Task: estimate the DFT (r2SCAN) result for La8MgNi2Al [Imm2].
Answer: states at the Fermi level per eV per atom of its element (La 5d) 1.16, states at the Fermi level per eV per atom of its element (La 4f) 0.12, states at the Fermi level per eV per atom of its element (Ni 3d) 0.39 and states at the Fermi level per eV per atom of its element (Al 3p) 0.55

Task: estimate the r2SCAN+U result for Ni2P5O16 [P2/c].
Answer: states at the Fermi level per eV per atom of its element (Ni 3d) 0.43, states at the Fermi level per eV per atom of its element (P 3p) 0.010 and states at the Fermi level per eV per atom of its element (O 2p) 0.16

Task: estimate the DFT (r2SCAN) result for Rh3Pt4Cu2 [C2/m].
Answer: states at the Fermi level per eV per atom of its element (Rh 4d) 1.81, states at the Fermi level per eV per atom of its element (Pt 5d) 0.89 and states at the Fermi level per eV per atom of its element (Cu 3d) 0.39

Task: estimate the DFT (r2SCAN) result for BaAu7Ge2 [Cmmm].
Answer: states at the Fermi level per eV per atom of its element (Ba 5d) 0.19, states at the Fermi level per eV per atom of its element (Au 5d) 0.087, states at the Fermi level per eV per atom of its element (Ge 4s) 0.058 and states at the Fermi level per eV per atom of its element (Ge 4p) 0.48

Task: estimate the DFT (r2SCAN) result for Hf2CP [R-3m].
Answer: states at the Fermi level per eV per atom of its element (Hf 5d) 0.41, states at the Fermi level per eV per atom of its element (C 2p) 0.11 and states at the Fermi level per eV per atom of its element (P 3p) 0.16

Task: estimate the DFT (r2SCAN) result for SrAuSn [C2/m].
Answer: states at the Fermi level per eV per atom of its element (Sr 4d) 0.39, states at the Fermi level per eV per atom of its element (Au 5d) 0.079, states at the Fermi level per eV per atom of its element (Sn 5s) 0.033 and states at the Fermi level per eV per atom of its element (Sn 5p) 0.54

Q: What does DFT (r2SCAN) give for CaYPd5Ge2 [P4/mmm]?
A: The states at the Fermi level per eV per atom of its element (Ca 3d) is 0.20, the states at the Fermi level per eV per atom of its element (Y 4d) is 0.91, the states at the Fermi level per eV per atom of its element (Pd 4d) is 0.30, the states at the Fermi level per eV per atom of its element (Ge 4s) is 0.038 and the states at the Fermi level per eV per atom of its element (Ge 4p) is 0.58.

Q: What does DFT (r2SCAN) give for Zr5Au3S [P6_3/mcm]?
A: The states at the Fermi level per eV per atom of its element (Zr 4d) is 1.22, the states at the Fermi level per eV per atom of its element (Au 5d) is 0.16 and the states at the Fermi level per eV per atom of its element (S 3p) is 0.087.

Task: estimate the DFT (r2SCAN) result for Ba3In2Ga3 [P6_3/mmc].
Answer: states at the Fermi level per eV per atom of its element (Ba 5d) 0.45, states at the Fermi level per eV per atom of its element (In 5s) 0.025, states at the Fermi level per eV per atom of its element (In 5p) 0.25, states at the Fermi level per eV per atom of its element (Ga 4s) 0.031 and states at the Fermi level per eV per atom of its element (Ga 4p) 0.33

Q: What does DFT (r2SCAN) give for AgZn4Al2 [R-3m]?
A: The states at the Fermi level per eV per atom of its element (Ag 4d) is 0.040, the states at the Fermi level per eV per atom of its element (Zn 3d) is 0.007 and the states at the Fermi level per eV per atom of its element (Al 3p) is 0.29.

Q: What does r2SCAN+rVV10 give for SrLaCu2Sb2 [P-3m1]?
A: The states at the Fermi level per eV per atom of its element (Sr 4d) is 0.38, the states at the Fermi level per eV per atom of its element (La 5d) is 1.18, the states at the Fermi level per eV per atom of its element (La 4f) is 0.079, the states at the Fermi level per eV per atom of its element (Cu 3d) is 0.040, the states at the Fermi level per eV per atom of its element (Sb 5s) is 0.002 and the states at the Fermi level per eV per atom of its element (Sb 5p) is 0.095.

Q: What does DFT (r2SCAN) give for Mg2MoGa3 [Cmcm]?
A: The states at the Fermi level per eV per atom of its element (Mo 4d) is 0.52, the states at the Fermi level per eV per atom of its element (Ga 4s) is 0.012 and the states at the Fermi level per eV per atom of its element (Ga 4p) is 0.20.